DFT-PBEsol gives Au3TaSeTe3 (R3m) a bulk modulus of 32 GPa.